DFT results

Compound, Symmetry, System, Theory, Calculated Kane energy of the transition across the least direct gap [eV]
SrZnO2, #62, "gap: HSE06, wavelength: 589, thickness: 500", DFT (r2SCAN), 1.72
Ni3MnO4, #139, "gap: HSE06, wavelength: 589, thickness: 500", r²SCAN+U, 0.00
K15Sc7Ir8O30, C2/m, "gap: HSE06, wavelength: 589, thickness: 500", DFT (r2SCAN), 0.00
Mg2Ni2Ta2O9, #165, "gap: HSE06, wavelength: 589, thickness: 500", r²SCAN+U, 0.22
Cs2KYH6, #225, "gap: HSE06, wavelength: 589, thickness: 500", DFT (r2SCAN), 1.80
Cu12Ga5Al7S24, P1, "gap: HSE06, wavelength: 589, thickness: 500", DFT (r2SCAN), 1.25
AlSbO4, #33, "gap: G0W0, wavelength: 589, thickness: 500", r²SCAN+rVV10, 1.15
LiNiVO4, #91, "gap: HSE06, wavelength: 589, thickness: 500", r²SCAN+U, 0.41
AgHgVO4, #43, "gap: HSE06, wavelength: 355, thickness: 500", DFT (r2SCAN), 0.03
RbAgZrSeS2, P21/m, "gap: HSE06, wavelength: 589, thickness: 500", DFT (r2SCAN), 0.00
Ga8Ti8O27S, P1, "gap: HSE06, wavelength: 589, thickness: 500", DFT (r2SCAN), 0.08
LiPa3O8, #221, "gap: HSE06, wavelength: 589, thickness: 500", DFT (r2SCAN), 0.00